- cubic LiRb₂SbCl₆ [Fm3̄m, No. 225]: G0W0+BSE binding energy of the lowest Q = 0 exciton 0.686 eV, lowest dipole-allowed exciton energy 4.581 eV, BSE refractive index at 589 nm 1.929
- tetragonal Al₂PdHf [P4/mmm, No. 123], on the lattice of HfPdGa2: HISS calculated E_gap 0.0 eV
- Hf3Si4C7 [R3m]: HSE06 calculated E_gap 1.6 eV
- orthorhombic TiAuAgCs₂S₄ [C222, No. 21], at 1.5 GPa: HSE06 calculated E_gap 2.1 eV
- D022 TaNi3 [I4/mmm], +2.4% biaxial strain in the (100) plane: r2SCAN-L electronic density of states near the Fermi level (within about 0.2 eV) 0.396 states/eV per atom, average band velocity magnitude at EF 4.200 10⁵ m/s, energy relative to the unstrained structure 9.668 meV per atom, mean in-plane stress σ∥ (positive = tensile) 5.550 GPa
- ilmenite NbLiO₃, +1% biaxial strain in the (11-20) plane: CHGNet 0.3.0 (machine-learned potential) lowest ω_opt(Γ) (< 0 if imaginary) 139.2 cm-1
- trigonal Hf₃S₃Se₂Te [P3m1, No. 156]: vdW-DF3-opt2 electronic density of states near the Fermi level (within about 0.2 eV) 0.201 states/eV per atom
- InGa3P2Bi2 [Amm2]: PET-OMat-S (machine-learned potential) enthalpy of formation -0.1 eV per atom
- monoclinic In₂NaCsBr₄ [P2/m, No. 10]: HSE06 K0 14 GPa
- monoclinic Cd₂Si₂AsSb₃ [C2, No. 5]: r2SCAN volume per atom 29 Å³ per atom
- LaPtSn3 [I4mm]: r2SCAN (remark: without LO-TO splitting) maximum zone-center phonon frequency (no LO-TO splitting) 194 cm-1
- rhombohedral TaScC₂ [R3̄m, No. 166]: r2SCAN ρλ along the c-axis 26.91 10⁻¹⁶ Ω m²
- tetragonal PdZrHg [P4/nmm, No. 129]: r2SCAN electronic density of states near the Fermi level (within about 0.2 eV) 0.474 states/eV per atom
- trigonal PdV₂SrO₈ [P3̄, No. 147]: LDA+U static dielectric constant 19
- tetragonal Al₂SrS₄ [I422, No. 97]: SG4 static dielectric constant 9
- trigonal SnGe₄C₇ [P3m1, No. 156]: r2SCAN volume per atom 12 Å³ per atom